Calculated properties

VZnSe2 (P-4m2), on the lattice of VMnSe2 by vdW-DF-C09 => density of states within about 0.4 eV of the Fermi energy 0.797 states/eV per atom, maximum atom-resolved spin moment 1.873 μ_B
HfPt2Se5Te (P3m1, #156), biaxial ε∥ = -1.6%, (0001) plane by rVV10 => density of states within about 0.2 eV of the Fermi energy 0.134 states/eV per atom, energy difference ΔE with respect to the unstrained lattice 5.099 meV/atom, mean biaxial stress (tension positive) -2.132 GPa